F diffusion into the Si-terminated (112) surface of tetragonal WSi2, the most weakly bound atom of an adsorbed layer of 4.8 F atoms/nm² (4 per cell), with the others left on the surface, from its most stable site up to 2.15 Å deep to that 2.15 to 4.3 Å deep / BEEF-vdW + harmonic transition-state theory on rescaled rev-vdW-DF2 geometries and vibrations (remark: not checked against measurements; a host atom moved far off its site) / log10 k (k in s⁻¹) at 200 °C -19.1 / log10 k (k in s⁻¹) at 300 °C -13.6 / log10 k (k in s⁻¹) at 400 °C -9.6
inward migration of C at the (0001) surface of ferromagnetic Co, 2.1 C atoms/nm², from its most stable site up to 2.15 Å deep to that 2.15 to 4.3 Å deep / BEEF-vdW + harmonic transition-state theory on rescaled rev-vdW-DF2 geometries and vibrations (remark: the same calculation in rev-vdW-DF2 missed its lab check; a lower route may have been missed) / log10 k (k in s⁻¹) at 200 °C -5.4 / log10 k (k in s⁻¹) at 300 °C -2.2 / log10 k (k in s⁻¹) at 400 °C 0.1
inward transport of atomic fluorine at the Al3Ti (110) facet terminated by aluminum, 1.4 F atoms/nm², from its most stable site up to 2.15 Å deep to that 2.15 to 5 Å deep / r2SCAN+rVV10 + harmonic transition-state theory on rescaled rev-vdW-DF2 geometries and vibrations (remark: not checked against measurements) / log10 k (k in s⁻¹) at 200 °C 8.8 / log10 k (k in s⁻¹) at 300 °C 9.5 / log10 k (k in s⁻¹) at 400 °C 9.9